Calculated properties

r2SCAN run on BaCrS3 (P63/mmc) finished: first-neighbor distance r(Cr–S) = 2.36 angstrom, first-neighbor distance r(Ba–S) = 3.36 angstrom
r2SCAN run on NiPdPtCu (P4mm) finished: ⟨q_Bader⟩(Ni) = 0.41 e, ⟨q_Bader⟩(Pd) = -0.27 e, ⟨q_Bader⟩(Pt) = -0.43 e, ⟨q_Bader⟩(Cu) = 0.30 e
r2SCAN run on EuSc(BO3)2 (R-3) finished: energy above the convex hull = 22 meV atom⁻¹, E_coh per atom = 6.69 eV/atom, mass density = 4.64 g/cm³
r2SCAN+rVV10 run on Sr2CaAuN (P4/mmm) finished: elastic constant C11 = 98.7 GPa, elastic constant C12 = 23.1 GPa, elastic constant C13 = 25.5 GPa, elastic constant C33 = 115 GPa, elastic constant C44 = 22.5 GPa, elastic constant C66 = 19.2 GPa
r2SCAN+U run on Ag3FeO4 (I-42m) finished: ΔH_f = -0.49 eV/atom
HSE06 run on K3AmSi2O7 (Cmcm) finished: computed lowest direct bandgap = 3.37 eV
r2SCAN run on Li4TlSbO6 (C2/m) finished: electron mass 2° off the [101] direction = 0.28 m0, electron mass 3° off the [10−1] direction = 0.40 m0, effective electron mass in the b direction = 0.46 m0
r2SCAN run on TaV2Sb (Ama2) finished: largest sphere-integrated spin magnetic moment = 0.35 Bohr magnetons, average spin splitting in the highest 1 eV of occupied states = 0.016 eV, splitting between spin-up and spin-down bands averaged over the bottom 1 eV of empty states = 0.016 eV, energy of the most stable non-altermagnetic spin configuration with respect to the most stable altermagnetic one = 0.5 meV per magnetic atom
r2SCAN+U run on NiPd2O2(SeO4) (C2/c) finished: band gap pressure coefficient = 17.7 meV/GPa, computed bandgap volume deformation potential α_V = -2.51 eV, computed slope of the minimum direct gap vs. ln(V/V_0) = -3.03 eV, logarithmic volume derivative of the magnetic moment = 0.06, bulk modulus of elasticity = 142 GPa
r2SCAN shifted to the HSE06 gap run on moskvinite KNa2YSi6O15 finished: direct-transition absorption onset at α = 1 × 10⁴ cm⁻¹ = 7.33 eV, computed absorption onset relative to the band gap = 0.62 eV, direct-transition absorption onset at α = 10 × 10⁴ cm⁻¹ = 8.67 eV, α at 589 nm (direct transitions only) = 0.00 per μm, ideal solar cell efficiency for a 0.5 μm thick absorber with direct absorption only = 0.0 %
r2SCAN run on L12 MnPt3 (Pm-3m) finished: ⟨q_Bader⟩(Mn) = 1.12 e, ⟨q_Bader⟩(Pt) = -0.37 e
r2SCAN run on CuAg2Al6 (Immm) finished: first-neighbor distance r(Cu–Al) = 2.48 angstrom, first-neighbor distance r(Ag–Al) = 2.61 angstrom
r2SCAN run on LuAu3 (Pmmn) finished: elastic constant C44 = 48.9 GPa, elastic constant C55 = 25.5 GPa, elastic constant C66 = 30.2 GPa
r2SCAN+rVV10 run on CsBaAs (Pnma) finished: conduction-band effective mass = 0.54 m0
r2SCAN+rVV10 shifted to the HSE06 gap run on MgSn5Te6 (C2/m) finished: refractive index extrapolated to infinite wavelength = 5.76, ion-clamped dielectric constant = 33.2, refractive index n (λ = 589 nm) = 4.20, long-wavelength birefringence = 0.116, birefringence at 589 nm = 0.917, direct-transition absorption onset at α = 1 × 10⁴ cm⁻¹ = 0.79 eV
r2SCAN run on Ca2AgSn (P4/mmm) finished: cell volume per atom = 26.6 Å³/atom